First-principles data

dielectric-dependent range-separated hybrid r²SCAN predicts that substitutional N on the Se site in freestanding 1T-PtSe2 monolayer (remark: a charge is only barely stable) has a q at EF = E_VBM + Eg/2 of 0.00 e, an upper end of the range of stable charges of 1 e and a stable charge state, min. of -1 e.

rev-vdW-DF2//r²SCAN+rVV10 gives the reaction [C6H17N2Si]* + Mo(CO)6 → [C6H17N2Si]Mo(CO)5* + CO at a full inhibitor layer of bis(dimethylamino)dimethylsilane (bound by SiMe2(NMe2)2 → SiC6H17N2* + ½ H2; 2.0 per nm²) on clean (110) surface of molybdenum (1.54 nm² periodic slab model) (remark: not checked against measurements; an unconfirmed saddle; other bonds change too) a ΔETS (vs. separated reactants) of 1.68 eV and a transition-state energy relative to the adsorbed state of 2.11 eV.

ωB97X-D3(BJ) predicts that gaseous VCl2 (name: vanadium dichloride) has a r(V-Cl) (center to ligand) of 2.205 Å and an angle subtended at V by two Cl atoms of 180 deg.

HSE06 ΔSCF on HSE06+D3(BJ) geometries predicts that a Hf atom (bonded to 1 F at 1.91 Å and 7 O at 2.06 to 2.66 Å; bonded to the added F; 2.7 Å into the amorphous HfO2 from the interface) at an O dangling bond (backed by one Hf) with F in place of the O (charge 0; 1.3 Å into the amorphous HfO2 from the interface) in a stack of a-HfO2 on monolayer WSe2 (remark: atoms' shifts narrowly missed their lab check; one small model of the interface; the frozen core made Hf's shifts 21% too large in test molecules) has a Hf 4f chemical shift relative to the same atom in the absence of the defect of 0.35 eV.

r²SCAN on r²SCAN+rVV10 geometries predicts that a surface Ru atom (bonded to 6 Al and 4 Ru, and to Cl of the adsorbate; 0.2 Å above the adsorbate-free surface's top heavy atom; one of 4 alike) beside intact adsorbed WCl5 on bare RuAl(110) surface (adsorbate coverage of 1.00 per nm²) (remark: at best metastable, as a reacted form is lower) has a ground-state QTAIM charge of Ru of -1.40 e and a site-resolved Ru spin moment in the electronic ground state of -0.22 μ_B.

r²SCAN+rVV10//rev-vdW-DF2 predicts that Ti(NH2)Cl4(a) → Ti(NH2)Cl3(a) + Cl(a) on TiN(100)-N/Ti (remark: this method puts whole depositions too far uphill) has a ΔE of reaction with adsorbates at infinite separation of -0.79 eV.

ωB97X-D3(BJ) gives gaseous GeCl3(OPh)⁻ (doublet, anion of: trichloro(phenoxy)germane) a highest chlorine atomic spin population (Hirshfeld) of 0.23 and a Hirshfeld spin population on the phenoxo ligand of 0.04.

rev-vdW-DF2 predicts that the band of the O-H stretch of weakly hydrogen-bonded OH bonded to two Al (3 modes per cell) at the reacting site before the step O-H* + O-HfCl3* → (O)2HfCl2* + HCl (earlier: HfCl4 binds at O-H and loses Cl as HCl) on surface-hydroxylated α-Al2O3(0001) with bridge-bonded OH at an areal density of 15.3 nm⁻² (slab model with a cell area of 1.4 nm²) (remark: not checked against measurements) has a surface-normal component of the infrared intensity per cell of 240 km/mol.

rev-vdW-DF2 predicts that the reaction CH3NH* → CH2NH* + H* on Cu(111) (remark: not checked against measurements) has a ΔE of reaction with adsorbates at infinite separation of 0.43 eV.

DD-PBE0 on HSE06 geometries gives the Al_Ga-V_Ga complex in wurtzite gallium mononitride (charge -1, spin 1, about C1 symmetry, nucleus: Ga with 4 N at 1.92 to 1.96 Å, 1.92 Å from the atom with the most spin, the 2nd highest in isotropic coupling's size of 3 such) (remark: the isotropic part lacks core polarization) a Fermi contact term for ⁶⁹Ga of -48.8 MHz and an anisotropic part (A∥ − a_iso)/2 of the ⁶⁹Ga hyperfine interaction of 0.46 MHz.

r²SCAN+rVV10 gives anatase TiO2:Ga,H (1 Ga replacing Ti, 1 interstitial H, 16-formula-unit cell) (space group P1, fully optimized lattice, most stable atomic arrangement found, axes referred to ideal anatase with a ≤ b) (remark: not checked against measurements; includes local shifts around the defects) a mean polar off-centring of titanium along the a axis of 0.010 Å, an avg. Ti polar shift ∥ b of 0.007 Å, an average polar displacement of Ti along c of 0.016 Å and an ionic polarization calculated from formal charges of 2.4 μC/cm2.

PBEsol ΔSCF on r²SCAN+rVV10 geometries predicts that a surface O atom (bonded to 3 Hf, and to Hf of the adsorbate; 1.3 Å below the adsorbate-free surface's top heavy atom) beside the adsorbed product of the step O-H* + Hf(NEtMe)4 → O-Hf(NEtMe)3* + HNEtMe on hydroxylated monoclinic HfO2 (-111) facet with 2.3 terminal OH and 2.3 μ-OH groups per nm² (adsorbate coverage of 0.76 per nm²) (remark: its lab check passed, but had no case like this; the product may have lower forms) has an O 1s binding energy (referenced to the vacuum level of the adsorbate-free surface, calibrated to one measured line) of 535.24 eV and a ΔEB(O 1s) relative to the substrate line of -0.11 eV.

r²SCAN gives o-Hf0.5Zr0.5O2 (Pca2₁, polar) ((101) epitaxial film, -1% biaxial strain, alloy modeled by one Hf16Zr16O64 SQS) (remark: not checked against measurements) a cell parameter a of 5.264 Å, a unit-cell parameter b of 5.000 Å and a c-axis lattice parameter of 5.075 Å.

r²SCAN+rVV10 predicts that the band of the antisymmetric Si-Cl stretch of Cl bonded to Si (one mode per cell) at the reacting site after the step O-H* + SiHCl3 → O-SiHCl2* + HCl on amorphous SiO2 with a surface OH density of 4.1 nm⁻² (slab model with a cell area of 1.5 nm²) (remark: one small patch, and a learned potential made the glass; the product may have lower forms) has an average length of the bonds undergoing the stretching vibration of 2.037 Å and an interatomic force constant along the bond axis, from the Cartesian Hessian of 15.4 eV/Å².

PBE0-D3(BJ)//ωB97X-D3(BJ) predicts that the dissociation of MnOBr into MnBr and O in the gas phase (remark: not checked against measurements) has a bond dissociation energy at 0 K of 3.92 eV.

r²SCAN predicts that SnNbS2 [P63/mmc] (r2SCAN structure) has a ballistic conductance per unit area across the (0001) plane of 0.101 ×10¹⁵ S/m², a ballistic conductance per unit area across the (10-10) plane of 0.382 ×10¹⁵ S/m², a ballistic conductance per unit area across the (11-20) plane of 0.364 ×10¹⁵ S/m² and a ballistic conductance per unit area across the (10-11) plane of 0.381 ×10¹⁵ S/m².